Computed values

LiNi2P3O10 [P2_1/m, monoclinic]
functional: r2SCAN+U
electron mass (at 3° from [10−1]): 44 m_e

Ra2CrF6 [Cmce, orthorhombic]
functional: r2SCAN+U
site moments (Cr): 3.06 μB

Ti2MoC3 [Pnma, orthorhombic]
functional: r2SCAN
unscreened plasma energy of free electrons: 4.01 eV
least unscreened plasma energy over polarisations: 2.56 eV
lowest plasmon: 12.54 eV
sunlight absorbed by an opaque piece: 45 %
daylight through a 10 nm film: 32 %
width of hyperbolic range: 0.00 eV

BaAu9In2 [R-3m]
functional: r2SCAN
electrons per atom (filled shells, In 5p): 2.1
band centre from the Fermi level (filled shells, In 5p): -3.53 eV

MnInAlSe4 [I-4]
functional: r2SCAN+rVV10
bulk modulus: 37 GPa

SrCaPd2 [Amm2]
functional: r2SCAN
remark: metallic, and in good metals electrons carry most of the heat
bulk over shear modulus: 2.19
longitudinal sound speed: 3.66 km/s
transverse sound speed: 1.95 km/s
mean sound speed: 2.18 km/s
Debye temperature: 221 K
minimum lattice thermal conductivity: 0.49 W/(m K)

Tl2CrPu3O12 [C2/m, monoclinic]
functional: HSE06
calculated least direct gap: 1.90 eV

CaLa2InN [P4/mmm, tetragonal]
functional: r2SCAN+rVV10
states at the Fermi level: 0.29 per eV per atom